Computed values

## non-crystalline InGaZnO4, O atom (neighbours Ga at 1.96 Å (which has 4 O), Ga at 2.00 Å (4 O), Ga at 2.02 Å (5 O), In at 2.17 Å (5 O); 2.41 Å from the defect) at an O vacancy (charge +2; the missing O was bonded to 1 In, 2 Ga and 1 Zn; nearest metals In at 2.3 Å, Zn at 2.3 Å, Ga at 2.4 Å, Ga at 2.7 Å and Ga at 2.9 Å), broadening of 1 eV, energy axis shifted so the ZnO peak matches experiment
r²SCAN with a full core hole results
remark: such values missed their lab check; a learned potential made the glass; includes a lasting rearrangement of the glass
O K-edge absorption onset at a cross section of 0.25 Mb: 532.84 eV
E_centroid (O K-edge XAS, 528–548 eV): 538.65 eV
position of the 1st of 3 absorption peaks at the O K edge: 534.8 eV
photon energy of O K-edge absorption peak 2 of 3: 538.0 eV
energy of the 3rd of 3 peaks in the O K-edge XAS spectrum: 544.4 eV

## non-crystalline In2O3, O atom (neighbours In at 2.13 Å (which has 5 O), In at 2.24 Å (5 O), In at 2.29 Å (5 O), In at 2.52 Å (6 O); 2.71 Å from the defect) at an O vacancy (charge +2; the missing O was bonded to 3 In; nearest metals In at 2.2 Å, In at 2.4 Å, In at 2.6 Å, In at 3.2 Å and In at 3.6 Å), broadening of 1 eV, energy axis shifted so the ZnO peak matches experiment
r²SCAN with a full core hole results
remark: such values missed their lab check; a learned potential made the glass
O K-edge absorption onset at a cross section of 0.25 Mb: 531.01 eV
E_centroid (O K-edge XAS, 528–548 eV): 537.86 eV
position of the 1st of 4 absorption peaks at the O K edge: 532.5 eV
photon energy of O K-edge absorption peak 2 of 4: 535.8 eV
energy of the 3rd of 4 peaks in the O K-edge XAS spectrum: 538.1 eV
E_peak (O K-edge XAS, peak 4 of 4): 544.6 eV